Task: estimate the r2SCAN result for an O atom (bonded to 2 Ga and 1 Zn; 3.30 Å from the defect) at interstitial H (charge +1; as a hydroxyl; nearest metals Ga at 2.4 Å, Zn at 2.5 Å, Ga at 2.7 Å, Ga at 2.8 Å and Zn at 2.8 Å) in a-Ga-Zn-O (cation ratio Ga:Zn = 2:1) (remark: such values missed their lab check; a learned potential made the glass).
Answer: oxygen-17 quadrupolar coupling C_Q 5.89 MHz and electric-field-gradient (EFG) asymmetry η 0.26